DFT results

Task: estimate the PBEsol ΔSCF on r²SCAN+rVV10 geometries result for a surface Hf atom (bonded to H and 6 O; 1.6 Å below the adsorbate-free surface's top heavy atom; one of 2 alike) beside the adsorbed product of the step O-H* + SiH3(NSi2H6) → O-SiH3* + disilazane on surface-hydroxylated m-HfO2(-111) (2.3 OH_t and 2.3 OH_br per nm²) (at a coverage of 0.76/nm²) (remark: its lab check passed, but had no case like this; the product may have lower forms; less sure for a transition metal in a compound).
Answer: ΔBE(Hf 4f7/2) vs. the substrate peak -0.06 eV